Simulation summary

Compound & Symmetry & Case & Functional & Result \\
\hline
SnSSe & C2/c & two-dimensional crystal, thickness of 2 layers & HISS & computed smallest direct gap 2.248 eV; hole mass (harmonic mean over directions) 0.607 m_e \\
GeSi2O6 & C2/c & (001) surface, 9.0 Å film & HSE & computed smallest direct gap 4.146 eV \\
scheelite-type LiBiF4(101) slab & - & 9.6 Å thick film & GGA-PBEsol & computed smallest direct gap 4.949 eV \\
Li3SbO4 & P2/c & (010) surface, 12.2 Å film & HSE & computed smallest direct gap 3.784 eV \\